Computed values

Crystal	Symmetry	System	Functional	Remark	Result
monoclinic (P21/c) HfO2 with La on 6.25% of the cation sites and compensating vacancies on 1.56% of the O sites, with the dopants filling adjacent cation planes in turn, normal to the polar phase's c axis	-	stress-free, Hf30La2O63 cell	HSE06	not checked against measurements	calculated electronic band gap (counting any defect levels) 5.14 eV
2H-aluminum nitride	-	substitutional sulfur impurity at the nitrogen site paired with a substitutional lithium impurity at the aluminum site, charge +2, spin 3/2, about C3v symmetry, nucleus: Al with 3 N at 1.85 to 1.86 Å and 1 S at 2.27 Å, 3.21 Å from the atom with the most spin, mean of 3 alike	HSE06	the ground state is unsure; the isotropic part lacks core polarization	a_iso(²⁷Al) 0.69 MHz; ²⁷Al dipolar hyperfine coupling b (A_∥ = a_iso + 2b) 0.56 MHz
unmodified niobium (110)	-	ordered monolayer of the phosphonic acid C8H19O3P (R-PO(OH)2 → RPO3H* + ½ H2, R = octyl)	rev-vdW-DF2	not checked against measurements; a small difference, which magnifies errors	differential reaction energy per molecule from 3.72 to 4.34 molecules/nm² (negative = favorable) -3.5 eV; differential reaction energy per molecule from 4.34 to 5.21 molecules/nm² (negative = favorable) -2.9 eV
5-atom Bi cluster on the Al(111) surface	-	most stable three-dimensional or standing geometry	r2SCAN+rVV10	-	shortest Bi-Bi bond length in the cluster 3.01 Å; shortest interatomic distance to Al in the surface 2.78 Å; Hirshfeld net spin population N↑ − N↓ of the cluster 0.0 μ_B; adhesion energy from a single-point free-cluster reference at the supported geometry (positive if bound) 7.24 eV
dissociation of adsorbed SiBrCl3 into adsorbed SiCl3 and adsorbed Br on the Si-terminated (021) surface of ZrSi2 (c < a < b setting)	-	-	rev-vdW-DF2	DFT didn't follow the whole path	d(Si–Br) at the transition state for the bond being cleaved 2.31 Å; ν_imag of the transition state (magnitude, slab frozen) 83 cm-1; net Bader charge of the adsorbate at the transition state -0.19 e; ZPE(TS) − ZPE(reactant state) -0.02 eV
Al0.25Ga0.75N grown pseudomorphically on GaN(0001)	-	N atom (bonded to 4 Ga at 1.88 to 1.99 Å; 2.7 Å from the defect's centre; 4.3 Å into the GaN from the interface at the Ga face (0001) of GaN) at interstitial H (charge +1; 2.4 Å into the GaN from the interface at the Ga face (0001) of GaN) in a stack	HSE06 ΔSCF	atoms' shifts narrowly missed their lab check; one small model of the interface; the alloy is an ordered stand-in	N 1s BE shift (reference: mean line position inside defect-free GaN) 0.61 eV
Ni(iPr-amd)2 adsorbed on Ni/Si-terminated NiSi(111) precovered with 7.8 Ni per nm²	-	1.54 nm² cell, iPr-amd: N,N'-diisopropylacetamidinate	rev-vdW-DF2	this method missed its lab check on clean surfaces; the surface itself rearranges; close to its periodic image, so may depend on the cell's size; it binds differently on the clean surface	coverage-induced change in adsorption energy from the clean surface (positive if weaker) -0.72 eV
amorphous gallium zinc oxide with an atomic Ga:Zn ratio of 2:1	-	Zn atom (bonded to 4 O; 3.68 Å from the defect) at interstitial H (charge +1; as a hydroxyl; nearest metals Zn at 2.3 Å, Ga at 2.4 Å, Zn at 2.5 Å, Ga at 2.7 Å and Ga at 3.2 Å)	LAK on r2SCAN geometries	such values missed their lab check; a learned potential made the glass; includes a lasting rearrangement of the glass	C_Q (e²qQ/h) of ⁶⁷Zn 18.9 MHz
3-atom Zn cluster on the Rh(111) surface	-	no chemical reaction with the support	RPBE	the same calculation in r2SCAN+rVV10 missed its lab check	energy of the heaped or upright form relative to the flat-lying form 1.00 eV
amorphous MgSiO3	-	reaction Mg-O + NH3 → Mg-NH2 + H-O of one molecule with one Mg-O bond, at one 1.91 Å bond picked for a low transition state, with the attacked Mg bonded to 5 O, and the leaving O to 1 Si and 2 Mg at angles of 88° and 170° to the bond	transition-state theory on r2SCAN+rVV10	not checked against measurements; a learned potential made the glass; other bonds change too; the search is unsure in glasses with a metal; the attacked bond doesn't fully break; no tunnelling or back reaction	log10 per-bond rate (s⁻¹, equilibrated with 1 bar of gas, 400 °C) 4.2; log10 per-bond rate (s⁻¹, equilibrated with 1 bar of gas, 900 °C) 5.0
diamond cubic Si	Fd-3m	Bi on Si's site next to Se on Si's site, in its lowest form at each charge	HSE06	-	minimum principal component of the elastic dipole tensor, charge state +1, Fermi level at the valence band maximum (positive for expansion) 7.9 eV; elastic dipole P_mid (intermediate eigenvalue, positive for outward expansion of the crystal), charge +1, E_F = VBM 7.9 eV; P_max(q = +1, E_F = E_VBM), largest eigenvalue of the elastic dipole tensor (positive = expansion) 17.5 eV
magnesium aluminate spinel	-	substitutional cerium impurity at the magnesium site	HSE06	not checked against measurements	full width at half maximum of the emission band at 300 K for electron capture at charge +2 0.81 eV
Mo (molybdenum)	No. 229	In randomly substituted for Mo, defect-to-lattice-site ratio 3.0:100	PBEsol	-	smallest nearest-neighbour separation between indium atoms 2.79 Å; closest In···Mo contact 2.74 Å; smallest nearest-neighbour separation between molybdenum atoms 2.57 Å
Ir(111) (clean)	-	band of the symmetric Ga-C stretch of CH3 bonded to Ga (one mode per cell) at the reacting site after the step GaMe3 → GaMe2* + Me*, cell area 1.0 nm²	rev-vdW-DF2	the product may have lower forms	average length of the stretching bonds 2.005 Å
bixbyite indium oxide	-	substitutional gold impurity at the indium site, charge +1, spin 1/2, on the In site with 6 O at a mean 2.18 Å, about Ci symmetry, nucleus: In with 6 O at 2.11 to 2.23 Å, 3.84 Å from the atom with the most spin, mean of 2 alike	DD-PBE0 on HSE06 geometries	this charge is never the stable one; the isotropic part lacks core polarization	A_iso(¹¹⁵In) -5.02 MHz; b(¹¹⁵In) (A∥ = a + 2b) 0.57 MHz
SiH3SiHSiH3* on acac-precovered CoSi(100) (mixed Co–Si termination, 2.6 acac ligands/nm²)	-	1.56 nm² cell, acac: acetylacetonate	r2SCAN+rVV10//rev-vdW-DF2	the same calculation in rev-vdW-DF2 missed its lab check on clean surfaces; the slab's lower magnetic state isn't used; the clean surface's cell may differ in width	coverage-induced change in adsorption energy from the clean surface (positive if weaker) 2.41 eV
SiC (silicon carbide)	No. 186	interstitial He at the core of the basal 30° Shockley partial dislocation with Si core atoms, 4H polytype, Burgers vector 1/3⟨1-100⟩, line along ⟨11-20⟩, glide plane (0001), core structure: glide set, with its core atoms paired along the line, one defect per 12.3 Å of line	HSE06 on r2SCAN geometries	the same calculation in r2SCAN missed its lab check in Si	binding energy to the dislocation (positive = attractive) at a Fermi level 0.72 eV above the VBM 0.61 eV; binding energy to the dislocation (positive = attractive) at a Fermi level 2.96 eV above the VBM 0.61 eV
beta-gallium oxide	-	oxygen vacancy paired with a substitutional sulfur impurity at the oxygen site, 3-fold Ga-coordinated O site (mean distance 1.91 Å) and 3-fold Ga-coordinated O site (mean distance 1.91 Å), total magnetic moment 1 μB for q = +1 and 0 μB for q = 0, metastable configuration for q = 0	HSE06	one charge is never the lowest (negative U); the host also self-traps holes; such barriers missed their lab check, and real ones can be far lower	classical barrier for hole capture at charge state 0 (configuration-coordinate diagram) 0.47 eV; E_b (Marcus), hole capture, q = 0 0.41 eV
amorphous In-Ga-Zn oxide (In:Ga:Zn = 1:4:1)	-	O atom (neighbours Ga at 1.91 Å (which has 4 O), Zn at 1.98 Å (4 O), In at 2.12 Å (6 O), In at 2.24 Å (5 O)), defect-free, quenched sample 7, 1 eV broadening, energy scale calibrated to ZnO's measured peak	LAK with a full core hole on r2SCAN geometries	such values missed their lab check; a learned potential made the glass	leading-edge position of the O K-edge XAS at σ_abs = 0.25 Mb 532.67 eV; center of mass of the O K-edge XAS spectrum between 528 and 548 eV 538.53 eV; 1st peak energy in O K-XANES (of 2 peaks) 534.1 eV; position of the 2nd of 2 oxygen K-edge absorption peaks 538.1 eV
bare (110) face of W	-	one impact of a neutral 25 eV Kr atom, perpendicular incidence, nominal impact point 0.1 Å from the topmost W, incidence axis 0.10 Å from W in the top layer and 1.48 Å from W 2.1 Å below that layer, T_s = 0 K, evaluated at the projectile's force maximum	RPBE on r2SCAN geometries	not checked against measurements; one trajectory, not a mean	potential energy V (zero for the slab at rest with the projectile far away) 19.31 eV
zb-GaN:Li,Ta with Li on 4.17% and Ta on 4.17% of cation sites	-	zero stress, one Ga44Li2Ta2N48 special quasirandom structure (SQS)	LDA	not checked against measurements	lattice parameter a 4.474 Å
amorphous phase of In-Ga-Zn-O with 1:1:2 cation stoichiometry	-	In atom (bonded to 6 O; 2.76 Å from the defect) at an O vacancy holding two H (charge +2; as one H on metal and a hydroxyl; the missing O was bonded to 1 Ga and 2 Zn; nearest metals Ga at 1.9 Å, Zn at 2.0 Å, Zn at 2.5 Å, Ga at 3.3 Å and Zn at 3.4 Å)	HSE06 on r2SCAN geometries	such values missed their lab check, which had only other elements; a learned potential made the glass	¹¹⁵In nuclear quadrupole coupling constant (C_Q) -98 MHz
amorphous Pd80Si20 with one added Au atom	-	largest interstitial voids as initial sites, relaxed, arithmetic mean over sites	r2SCAN	a learned potential made the glass	QTAIM charge of Au at the saddle point of the hop with the smallest migration barrier -0.33 e; V_Bader(Au) at the lowest-barrier saddle point 18.1 Å3; m_Au at the transition state (TS) of the lowest-barrier hop 0 μ_B; first-neighbor distance of Au at the saddle of the hop with the lowest activation energy 2.50 Å
HfZrO4	Pc	C on O's site next to N on O's site, polar orthorhombic phase, Hf and Zr in alternate (001) planes, charge 0, spin 1/2, on the O site with 2 Hf and 2 Zr at a mean 2.19 Å and the O site with 2 Hf and 2 Zr at a mean 2.19 Å, about C1 symmetry, nucleus: Hf with 6 O at 2.02 to 2.22 Å and 1 N at 2.41 Å, 3.63 Å from the atom with the most spin	PBEsol on HSE06 geometries	-	atomic spin population (Voronoi partitioning) 0.027 electrons
amorphous indium zinc oxide with an atomic In:Zn ratio of 2:1	-	O atom (bonded to 4 In; 2.37 Å from the defect) at an O vacancy holding one H (charge +1; as H on metal; the missing O was bonded to 4 In and 1 Zn; nearest metals Zn at 2.1 Å, In at 2.3 Å, In at 2.3 Å, In at 2.5 Å and In at 2.7 Å)	LAK on r2SCAN geometries	such values missed their lab check; a learned potential made the glass	¹⁷O quadrupole coupling C_Q (eQV_zz/h) 3.08 MHz
amorphous phase of In-Ga-Zn-O with 10:1:1 cation stoichiometry	-	O atom (bonded to 4 In at 2.09 to 2.33 Å), no defects, quench #5	r2SCAN with semicore states	such values missed their lab check; a learned potential made the glass	¹⁷O quadrupole coupling C_Q (eQV_zz/h) -2.26 MHz
O vacancy with added N near the amorphous Al2O3/amorphous InGaZnO4 interface	-	at a depth of 2.0 Å in amorphous Al2O3 from interface 2	HSE06	one site in one model; shallow levels aren't counted; the passivant doesn't stay bonded at the defect; includes a wider rearrangement of the stack; a more oxidized form may be more stable; a charge that is stable in HSE06 wasn't tried in r2SCAN; its depth differs with its charge	thermodynamically stable charge state with E_F at the valence band maximum of amorphous InGaZnO4 5 e
amorphous In-Zn oxide (In:Zn = 5:1)	-	In atom (bonded to 6 O; 3.91 Å from the defect) at an O vacancy with one H 3.4 Å away (charge -1; as H on metal; the missing O was bonded to 3 In and 1 Zn; the metals nearest to the vacant site are In at 1.7 Å, In at 2.0 Å, In at 2.4 Å, In at 2.5 Å and Zn at 3.7 Å)	HSE06 on r2SCAN geometries	such values missed their lab check, which had only other elements; a learned potential made the glass; the structure isn't a minimum in HSE06; it may ionize in a larger cell; metals trap two of the electrons, and in HSE06 such forms are almost never as stable as charge +1	¹¹⁵In nuclear quadrupole coupling constant (C_Q) 349 MHz
amorphous In-Ga oxide (In:Ga = 1:5)	-	O atom (neighbours Ga at 1.85 Å (which has 5 O), Ga at 1.88 Å (4 O), Ga at 2.10 Å (5 O)), defect-free, quenched sample 6, 1 eV broadening, energy scale calibrated to ZnO's measured peak	r2SCAN with half a core hole	such values missed their lab check; a learned potential made the glass	leading-edge position of the O K-edge XAS at σ_abs = 0.25 Mb 532.55 eV; center of mass of the O K-edge XAS spectrum between 528 and 548 eV 539.27 eV; 1st peak energy in O K-XANES (of 4 peaks) 534.8 eV; position of the 2nd of 4 oxygen K-edge absorption peaks 538.9 eV; E_peak (O K-edge absorption, peak 3 of 4) 540.7 eV; E_peak (O K-edge XAS, peak 4 of 4) 547.2 eV
rocksalt magnesium oxide	-	substitutional sodium impurity at the magnesium site paired with a substitutional nitrogen impurity at the oxygen site, charge +4, Cs symmetry, atom: the defect's Na, with 5 O and 1 N as neighbours	r2SCAN	-	on-site force constant along the stiffest axis (all other atoms fixed) 14.8 eV/Å²; middle eigenvalue of the on-site force-constant matrix with all other atoms held fixed 10.7 eV/Å²; on-site IFC (softest axis, other atoms fixed) 8.74 eV/Å²
WF6 adsorbed on bare Au(111)	-	coverage 0.86 per nm², intact	rev-vdW-DF2	the same calculation in r2SCAN+rVV10 missed its lab check; the real surface's reconstruction is left out	adsorption energy, negative when adsorption is favourable -0.26 eV
oxygen interstitial (O_i) in a-In-Ga-Zn-O with In:Ga:Zn = 2:1:3	-	at a site where it rests at charge 0 as a peroxide ion, with O bonded to Zn at 2.01 Å, Ga at 2.13 Å, Zn at 2.39 Å, and O bonded to Zn at 1.98 Å, Zn at 2.09 Å, In at 2.50 Å, Fermi level at the conduction band minimum, against ½O2	r2SCAN	a learned potential made the glass; not checked against measurements, and a related check on crystals missed; a single hole may be bound too weakly; one site in one model	charged-state formation energy (q = -1) 0.31 eV